First-principles data

Compound & Symmetry & Case & Theory & Remark & Result \\
\hline
diamond cubic Si & Fd-3m & interstitial Ru, net spin 1 μB at charge +1 and 2 μB at charge 0 & HSE06 & such values missed their lab check & emission width at 0 K (electron capture at charge +1) 0.06 eV; emission width at 0 K (hole capture at charge 0) 0.06 eV \\
β-Ga2O3 & C2/m & Hf on Ga's site next to a vacancy of Ga, on the Ga site with 4 O neighbours at a mean 1.84 Å and the Ga site with 4 O neighbours at a mean 1.84 Å, net spin 2 μB at charge 0 and 1 μB at charge -1 & HISS & it has rearranged away from the named sites; one charge is never the lowest (negative U); such values missed their lab check & emission width at 0 K (electron capture at charge 0) 0.58 eV \\
4H-SiC & P6₃mc, #186 & V_Si–Hᵢ complex, on the hexagonal site of Si, net spin 2 μB at charge -1 and 1 μB at charge -2, in a metastable form at charge -2 & r2SCAN & the spin is unsure; such values missed their lab check & emission width at 0 K (hole capture at charge -2) 0.36 eV \\
HfO₂ & Pca2₁, #29 & C_O, on the O site with 4 Hf neighbours at a mean 2.18 Å, net spin 0 μB at charge +6 and 1 μB at charge +5, in a metastable form at charge +6 & r2SCAN & it has rearranged away from the named sites; one charge is never the lowest (negative U); an unsure charge correction; a lower structure may be missing; such values missed their lab check & emission width at 0 K (electron capture at charge +6) 0.50 eV \\
bixbyite In₂O₃ & - & N_O–V_O complex, net spin 1 μB at charge +2 and 0 μB at charge +1, in a metastable form at charge +2 & DD-r²SCAN & one charge is never the lowest (negative U); the host also self-traps holes; such values missed their lab check & emission width at 0 K (hole capture at charge +1) 0.39 eV \\
wurtzite GaN & - & O_N–V_Ga complex, net spin 1 μB at charge +1 and 2 μB at charge 0 & HISS & the spin is unsure; may be a broken-symmetry spin state; such values missed their lab check & emission width at 0 K (electron capture at charge +1) 0.41 eV; emission width at 0 K (hole capture at charge 0) 0.44 eV \\
sapphire (Al₂O₃) & - & Ta_Al, net spin 0 μB at charge +2 and 1 μB at charge +1 & r2SCAN & such values missed their lab check & emission width at 0 K (electron capture at charge +2) 0.71 eV; emission width at 0 K (hole capture at charge +1) 0.72 eV \\
2H-AlN & - & S_N–V_Al complex, net spin 2 μB at charge 0 and 1 μB at charge -1, in a metastable form at charge -1 & DD-r²SCAN & such values missed their lab check & emission width at 0 K (electron capture at charge 0) 0.57 eV; emission width at 0 K (hole capture at charge -1) 0.57 eV \\
C & Fd-3m, #227 & Ge_C–Hᵢ complex, net spin 0 μB at charge +1 and 1 μB at charge 0 & HSE06 & it has rearranged away from the named sites; the pair isn't bound at some charges; such values missed their lab check & emission width at 0 K (electron capture at charge +1) 0.66 eV; emission width at 0 K (hole capture at charge 0) 0.18 eV \\
c-BN & - & N_B, net spin 1 μB at charge +1 and 0 μB at charge 0 & HISS & such values missed their lab check & emission width at 0 K (electron capture at charge +1) 0.76 eV; emission width at 0 K (hole capture at charge 0) 0.74 eV \\
monoclinic ZrO₂ & P2₁/c, #14 & Ir_Zr, net spin 1 μB at charge 0 and 0 μB at charge -1 & HSE06 & such values missed their lab check & emission width at 0 K (electron capture at charge 0) 0.52 eV \\
wurtzite ZnO & P63mc & As on O's site, net spin 1 μB at charge +2 and 2 μB at charge +1, in a metastable form at charge +2 & HISS & one charge is never the lowest (negative U); a lower electronic state was found; such values missed their lab check & emission width at 0 K (electron capture at charge +2) 0.39 eV \\
β-Si3N4 & P63/m & B on Si's site next to Si on N's site, on the N site with 3 Si neighbours at a mean 1.73 Å, net spin 1 μB at charge +1 and 0 μB at charge 0 & HSE06 & the same atoms are lower as another defect; such values missed their lab check & emission width at 0 K (electron capture at charge +1) 0.71 eV \\
2H-WS₂ & - & N_S, net spin 1 μB at charge 0 and 0 μB at charge -1 & r2SCAN & depends on the cell's size; such values missed their lab check & emission width at 0 K (electron capture at charge 0) 0.04 eV; emission width at 0 K (hole capture at charge -1) 0.04 eV \\
zinc-blende GaP & F-43m & Zr on Ga's site, net spin 1 μB at charge 0 and 2 μB at charge -1 & DD-r²SCAN & such values missed their lab check & emission width at 0 K (electron capture at charge 0) 0.11 eV; emission width at 0 K (hole capture at charge -1) 0.11 eV \\
wurtzite BeO & P63mc & F on O's site, net spin 1 μB at charge -2 and 0 μB at charge -3, in a metastable form at charge -3 & HISS & one charge is never the lowest (negative U); such values missed their lab check & emission width at 0 K (hole capture at charge -3) 0.71 eV \\